the reaction CHCHCHCHC(C)O* → CCHCHCHC(C)O* + H* on Ir(211); RPBE//rev-vdW-DF2; energy barrier for the surface reaction from the adsorbed initial state: 0.95 eV
H adatom on a freestanding MoSi2N4 monolayer; HSE06 (remark: such values missed their lab check); (-1/+1) thermodynamic transition level above the valence band edge: 1.40 eV; (-1/+1) thermodynamic transition level below the conduction band edge: 0.88 eV; ε(+1/-1) − E_vac: -4.40 eV